Computed values

| compound | space group | case | method | energy difference ΔE with respect to the unstrained lattice [meV per atom] | mean in-plane stress σ∥ (positive = tensile) [GPa] |
|---|---|---|---|---|---|
| AlCo3 | Pm-3m | +1.5% biaxial strain in the (001) plane | PET-OMat-S (machine-learned potential) | 0.935 | 0.506 |